Calculated properties

FePt2, (10-10) thin film, ≈13 Å thick, Fe → Ru substitution at the outermost Fe sites by SOGGA -> net spin moment 0.8 μ_B/atom